CuPdMgY (F-43m)
functional: r2SCAN meta-GGA
absorption of a small sphere in water (400 to 700 nm): 38 μm²/μm³
absorption of a small sphere in water (700 to 1350 nm): 2.7 μm²/μm³